Calculated properties

1. amorphous ternary oxide containing indium and gallium in a mole ratio of 1 to 1, Ga atom (bonded to 4 O; 3.88 Å from the defect) at interstitial H (charge -1; as a hydroxyl; nearest metals Ga at 2.3 Å, Ga at 2.5 Å, In at 2.6 Å, Ga at 2.6 Å and In at 2.9 Å): HSE06 on r2SCAN geometries (remark: such values missed their lab check; a learned potential made the glass; metals trap two of the electrons, and in HSE06 such forms are almost never as stable as charge +1; includes a lasting rearrangement of the glass; the sign means little, as η is near 1) gallium-71 quadrupolar coupling C_Q -13.4 MHz